DFT results

Within DFT (r2SCAN), cubic Rb₂Te is found to have an electronic dielectric permittivity εel (r2SCAN meta-GGA) of 3.21.

TaSbO₄ (C2/c, monoclinic) was studied in DFT (r2SCAN), where its electronic dielectric permittivity εel (r2SCAN meta-GGA) equals 5.38.

Within DFT (r2SCAN), Na2Sb4O7 (C2/c) is found to have an electronic dielectric permittivity εel (r2SCAN meta-GGA) of 3.73.

Within DFT (r2SCAN), Cs₄BaI₆ (I4/mmm, tetragonal) is found to have an electronic dielectric permittivity εel (r2SCAN meta-GGA) of 3.35.